First-principles data

BeMn15Ca7BaP16 [P3m1]; HSE; calculated band gap 1.05 eV
Cd2Zn2PSeSBr [P2221]; DD-r2SCANH with spin-orbit coupling; calculated band gap 2.43 eV